DFT results

Ge2Si (C2/m), (100) surface, 12.0 Å film, hydrogen-capped by PBE -> calculated band gap 0.95 eV
thortveitite-type In2Si2O7, (110)-oriented surface, t_film = 10.4 Å by PBEsol -> calculated band gap 2.33 eV
tetragonal GeSiO4 (P-42_1m), (100)-oriented surface, t_film = 6.5 Å by PBE0@PBE -> calculated band gap 5.67 eV
NbTa (Cmmm), (100) surface, 6.5 Å film by PBEsol -> calculated band gap 0.00 eV
tetragonal ZnBeSe2 (I-42d), (110)-oriented surface, t_film = 5.8 Å by HSE06@PBE -> calculated band gap 3.04 eV
orthorhombic SnCu2Au (Ama2), (100)-oriented surface, t_film = 6.5 Å by PBEsol -> calculated band gap 0.00 eV
orthorhombic Te (Cmmm), (100)-oriented surface, t_film = 11.3 Å by PBEsol -> calculated band gap 0.00 eV [observed: bulk Te (P3121): band gap = 0.32 eV (298 K)]
orthorhombic NiCoSi4 (Pmmn) by PBE -> calculated band gap 0.00 eV
cubic Ni7Zr4Ge6 (Im-3m) by PBE -> calculated band gap 0.00 eV
hexagonal CdS (P6_3/mmc), (11-20)-oriented surface, t_film = 7.6 Å by HSEsol -> calculated band gap 2.53 eV [observed: bulk CdS (phase not stated): band gap = 2.4 eV (bulk crystal)]
tetragonal Ti2CaSrO6 (I-42m), (100)-oriented surface, t_film = 5.5 Å by r2SCAN -> calculated band gap 3.55 eV
α-cristobalite SiO2 (P43212) by HSE06@PBE -> calculated band gap 7.57 eV [observed: SiO2 (phase not stated): band gap = 9.0 eV (300 K)]
rhombohedral GaInNSb (R3m), (11-20)-oriented surface, t_film = 9.7 Å by PBEsol+D3(BJ) -> calculated band gap 0.00 eV
fluorite-type CuAl2 (Fm-3m), (110)-oriented surface, t_film = 4.0 Å by PBEsol -> calculated band gap 0.00 eV [observed: bulk CuAl2 (CuAl2 type, I4/mcm): band gap = 0 eV (a metal, no gap)]
HgGeBr3Cl3, sheet by r2SCAN -> calculated band gap 2.27 eV
rhombohedral KO3Br (R3m) by WC -> calculated band gap 3.61 eV
RuNiGe2 (Pmn21), (100) surface, 4.7 Å film by PBEsol -> calculated band gap 0.00 eV
monoclinic PtP2SnSe6 (C2) by LDA -> calculated band gap 0.53 eV
Pb2HfTiO6 (Pmm2) by PBE -> calculated band gap 2.34 eV
c-BN by GW (G0W0 from PBE) -> calculated band gap 5.96 eV [observed: band gap = 6.4 eV (zincblende, 300 K, indirect)]
rhombohedral Co5Ti (R32) by PBE (remark: doubtful) -> calculated band gap 0.00 eV
rock-salt LiCl (Fm-3m), (110)-oriented surface, t_film = 7.2 Å by HSE06 -> calculated band gap 6.27 eV [observed: bulk LiCl (NaCl structure, Fm-3m): band gap = 9.4 eV]
Y2Sc6AlInN10 (P1) by r²SCAN+rVV10 -> calculated band gap 0.85 eV
Sm (P63/mmc), (0001) surface, 6.1 Å film by PBE -> calculated band gap 0.00 eV [observed: bulk Sm (rhombohedral): band gap = 0 eV (metallic, no gap)]
Pb2TiSnO6 (R3m) by HSE06 -> calculated band gap 4.05 eV
rhombohedral InGaO3 (R-3) by r²SCAN0 -> calculated band gap 4.59 eV [observed: InGaO3 (β-Ga2O3 type, C2/m): band gap = 3.3 eV (approximate)]
Mg3La3Tl2Ga (P-6) by PBE+D3(BJ) -> calculated band gap 0.00 eV
Nb2O5 (Pmmn) by PBE -> calculated band gap 2.28 eV [observed: Nb2O5 (amorphous): band gap = 3.4 eV]
zinc-blende BeSe (F-43m) by PBE+D3(BJ)+SOC -> calculated band gap 2.90 eV [observed: band gap = 4.3 eV (adamantine, 300 K)]
cubic Rb2SiF6 (Fm-3m), (110)-oriented surface, t_film = 12.2 Å by optB88-vdW -> calculated band gap 6.93 eV
monoclinic Ga2ZnLi5Na (Cm) by PBEsol -> calculated band gap 0.00 eV
orthorhombic ZnMg3Se2S2 (Cmmm) by HSE06@PBE -> calculated band gap 2.07 eV